First-principles data

| formula | space group | case | functional | remark | substitution energy [eV] |
|---|---|---|---|---|---|
| NiPtRh2 | P4/mmm | cobalt replacing nickel (Co_{Ni}), 1 in 8 | BEEF-vdW | doubtful: it includes the strain energy of another functional's geometry | -0.12 |
| Sc5Si3 | P63/mcm | Bi substituting for Sc (15-fold site), 1 in 20 | PET-OMat-S (machine-learned potential) | - | 1.81 |
| reidite (zirconium silicate) | I41/a | iron replacing silicon (Fe_{Si}), 1 in 8 | PBEsol | - | 5.63 |
| HfTa2WSi2 | Fmm2 | Al substituting for Si, 1 in 12 | rMS-RPBEl | doubtful: it includes the strain energy of another functional's geometry | 1.13 |
| Mo2WTaSe8 | Cm | antimony replacing molybdenum (Sb_{Mo}) (site 1 of 2), 1 in 4 | LDA | doubtful: it includes the strain energy of another functional's geometry | 4.30 |
| calcium metagermanate wollastonite | P-1 | cadmium replacing germanium (Cd_{Ge}) (site 2 of 3), 1 in 6 | PBEsol | - | 6.65 |
| AuZr2Ge2 | P4/mbm | hafnium replacing zirconium (Hf_{Zr}), 1 in 12 | optB88-vdW | doubtful: it includes the strain energy of another functional's geometry | 0.45 |
| ordered Ge1.5Si1.5N4 | R3 | bismuth replacing germanium (Bi_{Ge}), 1 in 6 | MACE-MPA-0+D3(BJ) (machine-learned potential) | - | 3.38 |